* cubic Na2WO4, -4.5% [111] uniaxial strain, lateral dimensions fixed: DFT (r2SCAN) (remark: doubtful) harmonic mean of the directional hole effective masses 3.226 m_e